DFT (PBEsol) run on SnPb (space group Fm-3m, No. 225) finished: ρ = 8.982 g/cm3, avg. NN distance rNN = 3.112 angstrom, unit-cell edge length a = 6.223 angstrom, average of the 6 shortest interatomic distances from the Pb site = 3.112 angstrom
DFT (PBE) run on Sr2TaSnO6 (space group P4/mmm, No. 123) finished: ρ = 6.636 g/cm3, avg. NN distance rNN = 2.201 angstrom, unit-cell edge length a = 4.135 angstrom, length of lattice vector c = 8.358 angstrom, average of the 6 shortest interatomic distances from the Ta site = 2.033 angstrom
DFT (PBEsol) run on Ca2AlNbO6 (space group P4/mmm, No. 123) finished: ρ = 4.277 g/cm3, avg. NN distance rNN = 2.033 angstrom, unit-cell edge length a = 3.867 angstrom, length of lattice vector c = 7.685 angstrom, average of the 12 shortest interatomic distances from the Ca site = 2.742 angstrom
DFT (PBEsol) run on CoGe (space group P63/mmc) finished: ρ = 6.891 g/cm3, avg. NN distance rNN = 2.291 angstrom, unit-cell edge length a = 3.997 angstrom, length of lattice vector c = 4.582 angstrom, minimum distance from Co to any other atom = 2.291 angstrom [lab value: CoGe (Ni3Sn4 type, C2/m): density = 8.24 g/cm³ (pycnometric)]
DFT (PBEsol) run on WNiP2 (space group P-3m1, No. 164) finished: ρ = 9.578 g/cm3, avg. NN distance rNN = 2.318 angstrom, unit-cell edge length a = 3.314 angstrom, length of lattice vector c = 5.551 angstrom, average of the 6 shortest interatomic distances from the W site = 2.467 angstrom
DFT (PBE) run on HCdOBr (space group P6_3mc, No. 186) finished: ρ = 4.972 g/cm3, avg. NN distance rNN = 1.791 angstrom, unit-cell edge length a = 3.807 angstrom, length of lattice vector c = 11.14 angstrom, average of the 6 shortest interatomic distances from the Br site = 2.896 angstrom
DFT (PBEsol) run on wurtzite zinc oxide finished: ρ = 5.730 g/cm3, avg. NN distance rNN = 1.970 angstrom, unit-cell edge length a = 3.231 angstrom, length of lattice vector c = 5.216 angstrom, average of the 4 shortest interatomic distances from the O site = 1.971 angstrom [lab value: density = 5.66 g/cm³ (zincite, 293 K), a = 3.25, c = 5.204 Å (bulk)]
DFT (PBE) run on face-centered cubic tantalum finished: ρ = 15.96 g/cm3, avg. NN distance rNN = 2.986 angstrom, unit-cell edge length a = 4.223 angstrom, average of the 12 shortest interatomic distances from the Ta site = 2.986 angstrom [lab value: Ta (Im-3m): density = 16.6 g/cm³ (bulk)]
rev-vdW-DF2 run on CuInSi (space group I4mm, No. 107) finished: ρ = 6.552 g/cm3, avg. NN distance rNN = 2.665 angstrom, unit-cell edge length a = 2.998 angstrom, length of lattice vector c = 11.65 angstrom, average of the 13 shortest interatomic distances from the Si site = 2.946 angstrom
DFT (PBEsol) run on B2 thallium bromide finished: ρ = 7.878 g/cm3, avg. NN distance rNN = 3.389 angstrom, unit-cell edge length a = 3.913 angstrom, average of the 8 shortest interatomic distances from the Br site = 3.389 angstrom [lab value: density = 7.56 g/cm³ (CsCl type), a = 3.97 Å (CsCl type, 298 K)]
DFT (PBE) run on TiTe (titanium monotelluride) (space group Fm-3m, No. 225) (remark: not the ground state) finished: ρ = 6.310 g/cm3, avg. NN distance rNN = 2.847 angstrom, unit-cell edge length a = 5.695 angstrom, minimum distance from Ti to any other atom = 2.847 angstrom
DFT (PBEsol) run on rocksalt tin carbide finished: ρ = 8.123 g/cm3, avg. NN distance rNN = 2.373 angstrom, unit-cell edge length a = 4.746 angstrom, average of the 6 shortest interatomic distances from the Sn site = 2.373 angstrom
DFT (PBEsol) run on Zr4SiO10 (space group R-3m) finished: ρ = 5.967 g/cm3, avg. NN distance rNN = 2.069 angstrom, unit-cell edge length a = 3.568 angstrom, length of lattice vector c = 41.87 angstrom, average of the 8 shortest interatomic distances from the Si site = 2.021 angstrom
DFT (PBE) run on LaCrO3 (lanthanum chromite) (space group P6_3/mmc, No. 194) finished: ρ = 5.545 g/cm3, avg. NN distance rNN = 2.053 angstrom, unit-cell edge length a = 3.741 angstrom, length of lattice vector c = 11.81 angstrom, minimum distance from Cr to any other atom = 1.902 angstrom [lab value: LaCrO3 (perovskite, Pnma): density = 6.773 g/cm³ (from unit-cell volume)]
r2SCAN meta-GGA run on CsCdIBr2 (space group P4/mmm, No. 123) finished: ρ = 4.770 g/cm3, avg. NN distance rNN = 3.061 angstrom, unit-cell edge length a = 5.591 angstrom, length of lattice vector c = 5.924 angstrom, average of the 6 shortest interatomic distances from the Cd site = 2.851 angstrom
DFT (PBEsol) run on GeSn3O8 (space group P-4m2) finished: ρ = 5.942 g/cm3, avg. NN distance rNN = 1.988 angstrom, unit-cell edge length a = 3.946 angstrom, length of lattice vector c = 9.993 angstrom, average of the 4 shortest interatomic distances from the Sn site = 2.041 angstrom